Simulation summary

ZnWO4 (P2/c), Mn substituting for W, 1 in 4 by PBEsol => net spin moment of the cell 1 μB, largest spin moment on one atom 0.871 μB